First-principles data

Formula; Space group; Method; Electron effective mass m* [m_0]
K3Tm2BiSe6; C2/m; r²SCAN+rVV10; 0.77
Rb3Ce2NdSe6; C2/m; r²SCAN+rVV10; 5.10
Fr2YbBr4; I4/mmm; r²SCAN+rVV10; 0.33
La₂SiO₅; C2/c, #15; DFT (r2SCAN); 0.88
C₆H₈IN₃O₂; P-1, #2; r²SCAN+rVV10; 6.50
NaGd(NH2)4; C2/c; DFT (r2SCAN); 0.48
TiNaRbO₃; C2/c, #15; DFT (r2SCAN); 2.30
Cr₂AgYO₈; I-4, #82; DFT (r2SCAN); 1.70